First-principles data

Within r2SCAN+rVV10, C10H9Cl2N3O5 (P-1) is found to have a nearest neighbours (H–O) of 0.98 Å, a nearest neighbours (H–N) of 1.02 Å, a nearest neighbours (C–H) of 1.08 Å, a nearest neighbours (C–O) of 1.23 Å, a nearest neighbours (C–N) of 1.32 Å and a nearest neighbours (C–C) of 1.37 Å.